Simulation summary

Calculations on Pca2₁ ZrO2 with 6.25% Lu on cation sites, compensated by vacancies on 1.56% of O sites (epitaxial constraint: polar phase (001), biaxial strain +2%, orientation of lowest energy for this phase, 1 SQS, Zr30Lu2O63) with LDA (remark: not checked against measurements) yield a smallest pseudocubic lattice constant of 4.959 Å, an intermediate edge length of the pseudocubic cell of 5.127 Å and a maximum pseudocubic lattice parameter of 5.320 Å.
Calculations on a surface W atom (bonded to H and 10 W, and to C of the adsorbate; level with the adsorbate-free surface's top heavy atom; one of 2 alike) beside intact adsorbed MgCp2 on clean (110) surface of tungsten (at a coverage of 0.88/nm²) with PBEsol ΔSCF on r2SCAN+rVV10 geometries (remark: its lab check passed, but had no case like this; partly dissociated, with a bond stretched by over 18%) yield a W 4f7/2 binding energy (referenced to the Fermi level, calibrated to one measured line) of 31.11 eV and a W 4f7/2 core-level shift with respect to the substrate line of -0.28 eV.
With PBEsol on rescaled r2SCAN geometries, we obtain for a free-standing 1.84 nm diameter [110] nanowire of TiN [Fm-3m] (84 atoms per repeat, as Ti42N42, 300 K, current along the wire) (remark: not checked against measurements; the k-mesh may miscount a channel) a ballistic conductance at E − EF = -0.2 eV of 10.8 G₀, a ballistic conductance at E − EF = -0.1 eV of 11.4 G₀, a ballistic conductance at E − EF = +0.1 eV of 14.2 G₀ and a ballistic conductance at E − EF = +0.2 eV of 14.3 G₀.
With r2SCAN ΔSCF on r2SCAN+rVV10 geometries, we obtain for a surface Pt atom (bonded to 9 Pt, and to N of the adsorbate; 0.2 Å above the adsorbate-free surface's top heavy atom; one of 2 alike) beside the adsorbed product of the step Ti(NMe2)4 → Ti(NMe2)3* + NMe2* on bare Pt(111) (coverage 0.94 per nm²) (remark: its lab check passed, but had no case like this; the program warned about the relaxation's electronic state; the product may have lower forms) a Pt 4f7/2 binding energy (referenced to the Fermi level, calibrated to one measured line) of 71.22 eV, a Pt 4f7/2 core-level shift with respect to the substrate line of 0.15 eV, a Pt 4f7/2 core-level shift excluding final-state screening, relative to the same line of the substrate of 0.03 eV and a relaxation contribution to the Pt 4f7/2 chemical shift with respect to the substrate peak of 0.12 eV.
Calculations on the aqueous cleavage of the Si-N bond of SiF3-N(CH3)SiH3 (a cluster model of SiCN) by F⁻ (3 further explicit waters, etchant at 1 mol/L, associative path) with LC-ωPBE-D3(BJ)/SMD//B3LYP-D4 (remark: this method missed its lab check) yield a reactant-complex free energy at 25 °C, referenced to the free reactants of 39.3 kJ/mol, a Gibbs energy change from the separated reactants to the first intermediate (adduct) at 25 °C of -14.3 kJ/mol, a ΔG(separated reactants → transition state 2) for forming the Si–O bond at 25 °C of 20.7 kJ/mol, a ΔG(separated reactants → adduct Int2) at 25 °C of 13.0 kJ/mol, a Gibbs energy ΔG of transition state 3 (involving 2 hydrogen transfers) at 25 °C referenced to the reactants at infinite separation of 17.6 kJ/mol and a Gibbs energy of the third reaction intermediate (adduct) minus the summed Gibbs energies of the individual reactants at 25 °C of -50.2 kJ/mol.
With r2SCAN+rVV10//rev-vdW-DF2, we obtain for the dissociation of adsorbed SiFCH3 into adsorbed CH3 and SiF on Ni/Si-terminated NiSi(010) (lattice parameters b < a < c) (remark: not checked against measurements) an energy change of the surface reaction, each species adsorbed on its own of -0.41 eV.
Calculations on Tc_Zr in monoclinic ZrO2 (total spin moment of 2 μB in the -3 charge state and 1 μB in the -4 charge state, with a metastable structure in the -3 charge state) with r²SCAN (remark: one charge is never the lowest (negative U); this method missed its lab check) yield an E(3-/4-) - E_VBM of 3.93 eV and an E_CBM - E(3-/4-) of 0.23 eV.
With HISS, we obtain for a V_O–Cl pair near the orthorhombic Hf0.5Zr0.5O2(100)/amorphous Al2O3 heterointerface (z = 0.0 Å into amorphous Al2O3, with z = 0 at interface 1) (remark: one site in one model; shallow levels aren't counted) a lowest-formation-energy charge state at the VBM of orthorhombic Hf0.5Zr0.5O2 of 3 e and a lowest-formation-energy charge state at the CBM of orthorhombic Hf0.5Zr0.5O2 of -2 e.